First-principles data

HSE06 run on NbTa2CN2(11-20) surface [P3m1], 8.9 Å film finished: N(E) within ~0.2 eV of E_F = 0.303 states/eV per atom
PBEsol+SOC run on SrRhF6 [R-3m] finished: net magnetization = 0.11 μB per atom